Computed values

DFT-PBEsol run on orthorhombic AuCu4La4Ba (Cmcm) finished: V/N = 25.3 A^3/atom
r²SCAN+D4 run on Nb4S9 (R3m) finished: V/N = 22.9 A^3/atom